## amorphous indium gallium zinc oxide with an atomic ratio of In:Ga:Zn = 1:4:1, O atom (bonded to 2 Ga and 1 Zn; 3.69 Å from the defect) at an O vacancy holding two H (charge +2; as one H on metal and a hydroxyl; the missing O was bonded to 1 In, 1 Ga and 1 Zn; nearest metals Ga at 2.0 Å, In at 2.2 Å, Zn at 2.2 Å, Ga at 3.2 Å and Ga at 3.8 Å)
DFT (r2SCAN) results
remark: such values missed their lab check; a learned potential made the glass
NQCC C_Q for ¹⁷O: 4.43 MHz
η (EFG): 0.87